Simulation summary

Compound; Symmetry; Method; Mean linear thermal expansivity α (r2SCAN+U, T = 300 K) [×10⁻⁶ K⁻¹]; r2SCAN+U mean CLTE, 300 K to 1000 K [×10⁻⁶ K⁻¹]; Thermodynamic Grüneisen parameter at 300 K from r2SCAN with a Hubbard U correction; (∂p/∂T)_V (300 K, r2SCAN+U) [MPa/K]
Ni2SbAsO6; P-1; r2SCAN+U+rVV10, quasi-harmonic to first order; 8.6; 10.0; 1.08; 3.16